First-principles data

We ran HSE06 ΔSCF on r2SCAN+rVV10 geometries on an F atom (bonded to Zr of the surface) of the adsorbed product of the step WF5* → WF4* + F* (earlier: WF6 dissociates at its bond to F) on pristine monoclinic ZrO2(-111) (coverage 0.75 per nm²) (remark: its lab check passed, but had no case like this; the product may have lower forms) and found that its core-level F 1s binding energy (from the vacuum level of the adsorbate-free surface, calibrated to one measured line) is 688.66 eV.
When an F atom (bonded to Ta; accepting an H bond from O; one of 4 alike) of intact adsorbed TaF5 on (101) surface of α-cristobalite SiO2 bearing 2.4 trimethylsiloxy and 2.4 OH groups per square nanometer (coverage 0.61 per nm²) is calculated with r2SCAN ΔSCF on r2SCAN+rVV10 geometries (remark: its lab check passed, but had no case like this; one of several forms of this termination), the core-level F 1s binding energy (from the vacuum level of the adsorbate-free surface, calibrated to one measured line) is 690.64 eV.
We ran HSE06 ΔSCF on r2SCAN+rVV10 geometries on an F atom (bonded to B; accepting an H bond from N, accepting an H bond from O) of intact adsorbed BF3 on aminated m-HfO2(001) with 3.8 bridging NH2/nm² and 3.8 bridging OH/nm² (coverage 0.95 per nm²) (remark: its lab check passed, but had no case like this; the surface is metastable, as it has a lower form) and found that its core-level F 1s binding energy (from the vacuum level of the adsorbate-free surface, calibrated to one measured line) is 690.63 eV.
When an F atom (in F3Ti; bonded to Ti; one of 3 alike) of the adsorbed product of the step N-H* + TiF4 → N-TiF3* + HF on NH-terminated TiN(111) (1 ML of NH on the sites of the next N layer) (coverage 1.08 per nm²) is calculated with PBEsol ΔSCF on r2SCAN+rVV10 geometries (remark: its lab check passed, but had no case like this; an idealized termination; the product may have lower forms), the core-level F 1s binding energy (from the Fermi level, calibrated to one measured line) is 685.29 eV.
We ran PBEsol ΔSCF on r2SCAN+rVV10 geometries on an F atom (in F2S, which has no bond to the surface; bonded to S; one of 2 alike) of reacted SF4 (split into F2S (with no bond to the surface) and 2 × F (on Si)) on Cl–Si(100)(2×1) with one Si–Cl bond per dimer atom (coverage 0.85 per nm²) (remark: its lab check passed, but had no case like this; other products may be lower; less sure, as electrons probably drifted into a level that the hole pulls down) and found that its core-level F 1s binding energy (from the vacuum level of the adsorbate-free surface, calibrated to one measured line) is 691.90 eV.
We ran PBEsol ΔSCF on r2SCAN+rVV10 geometries on an F atom (in F6W; bonded to W; one of 2 alike) of reacted WF6 (split into F5W (on O and Zn) and F (on Zn)) on fluorinated wurtzite ZnO(10-10), with 11.9 F per nm² (coverage 0.75 per nm²) (remark: its lab check passed, but had no case like this; the surface is metastable, as it has a lower form; other products may be lower; less sure, as electrons probably drifted into a level that the hole pulls down) and found that its core-level F 1s binding energy (from the vacuum level of the adsorbate-free surface, calibrated to one measured line) is 691.91 eV.
When an F atom (bonded to C; one of 2 alike) of intact adsorbed CHF3 on clean (100) facet of the cubic polymorph of TaN (distorted structure) (coverage 0.65 per nm²) is calculated with r2SCAN ΔSCF on r2SCAN+rVV10 geometries (remark: its lab check passed, but had no case like this; the thin slab distorts; the surface is metastable, as it has a lower form; the slab is probably too thin, so it may be 0.4 eV off; the hole is probably overscreened in this small cell), the core-level F 1s binding energy (from the Fermi level, calibrated to one measured line) is 690.05 eV.